Computed values

## Li8Ti3TaN8 (P-3m1)
r2SCAN meta-GGA results
modulus of elasticity in shear: 127 GPa
Young's modulus: 292 GPa

## Al2SiO5 (Pnnm, orthorhombic)
HSE06 hybrid DFT results
calculated bandgap: 6.8 eV
lab value: band gap = 9.2 eV (andalusite, 300 K, normal-incidence specular reflectance)

## NiGeO3 (Pnma)
r2SCAN+U results
net spin moment: 0.0 μB/atom

## NaCaCu2O4 (I4/mmm, tetragonal)
r2SCAN meta-GGA results
ΔEf: -1.5 eV atom⁻¹

## beta-In2Se3 (R-3m, rhombohedral)
HSE06 hybrid DFT results
smallest vertical energy difference, up to 5 eV, between the electron band and the next band near the conduction band edge in HSE06: 2.89 eV
HSE06 limited electron DOS mass: 0.50 mₑ

## CoSc3O6 (R-3)
r2SCAN meta-GGA results
mass density: 4.39 g/cm3
energy relative to competing phases: 21 meV per atom
atomization energy per atom: 6.59 eV atom⁻¹

## CsTiBO4 (F-43m)
r2SCAN meta-GGA results
modulus of elasticity in shear: 55 GPa
Young's modulus: 145 GPa

## NaCl-type SrTe
r2SCAN+rVV10 results
mass density: 4.83 g/cm3
energy relative to competing phases: -338 meV per atom
atomization energy per atom: 4.26 eV atom⁻¹
lab value: density = 4.83 g/cm³ (rock-salt), cohesive energy = 660 kJ/mol (heats of formation)

## AlB2-type LuB2, (11-22) face
r2SCAN meta-GGA results
work function Φ: 3.4 eV

## ZrGeO4 (I4_1/amd, tetragonal), temperature: 300
r2SCAN meta-GGA results
lattice thermal conductivity κL in the c direction at 300 K from the phonon BTE with the r2SCAN functional: 15.59 W/m·K

## CoTaRe2O5 (Pm, monoclinic)
r2SCAN+U results
ΔEf: -1.5 eV atom⁻¹

## LiBO2 (I-42d, tetragonal)
r2SCAN meta-GGA results
mass density: 2.90 g/cm3
energy relative to competing phases: -25 meV per atom
atomization energy per atom: 5.92 eV atom⁻¹
lab value: LiBO2 (P21/c): density = 2.18 g/cm³